Simulation summary

Crystal; Symmetry; System; Theory; Result
orthorhombic Ga2CrTeO8; No. 65; fixed In2CrTeO8 cell; SOGGA11; "density of states within about 0.4 eV of the Fermi energy 0.192 states/eV per atom; spin polarization near EF 99.31 %; maximum local spin moment 2.083 Bohr magnetons"
orthorhombic In2SnGeGa2Se6; No. 38; -; MGGAC; density of states within about 0.4 eV of the Fermi energy 0.325 states/eV per atom
monoclinic CuPbSiP3; No. 8; -; WC; density of states within about 0.4 eV of the Fermi energy 0.235 states/eV per atom
CrPt5P; P4/mmm; spins alternating (110) planes; r²SCAN; "density of states within about 0.4 eV of the Fermi energy 0.677 states/eV per atom; maximum local spin moment 3.444 Bohr magnetons; energy relative to the FM-initialized state 70.25 meV per Cr atom"
hexagonal CrFeB4; No. 191; -; MS-PBEl; "density of states within about 0.4 eV of the Fermi energy 0.426 states/eV per atom; spin polarization near EF -8.26 %; maximum local spin moment 2.100 Bohr magnetons"
trigonal CoAg2Cu3Sn6; No. 156; -; MVS; density of states within about 0.4 eV of the Fermi energy 0.392 states/eV per atom
orthorhombic Ti5Ru6Al; No. 71; -; GGA-PBEsol; "density of states within about 0.4 eV of the Fermi energy 0.345 states/eV per atom; isotropic shear modulus μ (Hill approximation) 115.1 GPa; aggregate Young's modulus Y (VRH) 296.3 GPa; Poisson's ratio (Hill) 0.288; vL (polycrystal) 6.681 km s⁻¹; aggregate shear-wave velocity VS 3.648 km s⁻¹"
orthorhombic TaGe2; No. 62; uniaxially strained by +0.5% along [100]; HSE06; density of states within about 0.4 eV of the Fermi energy 0.363 states/eV per atom
tetragonal Rb3NiO2; No. 136; AFM, alternating (001) planes; LDA; "density of states within about 0.4 eV of the Fermi energy 0.484 states/eV per atom; maximum local spin moment 0.738 Bohr magnetons"
hexagonal Sb3Te4; No. 176; -; HSEsol; density of states within about 0.4 eV of the Fermi energy 0.434 states/eV per atom
orthorhombic Ta4CoCu3Al4; No. 38; pressurized to 5 GPa; r²SCAN; density of states within about 0.4 eV of the Fermi energy 0.668 states/eV per atom
trigonal Ba3ScAl2O9; No. 164; fixed Ba3ScFe2O9 cell; GGA-PBEsol; density of states within about 0.4 eV of the Fermi energy 0.830 states/eV per atom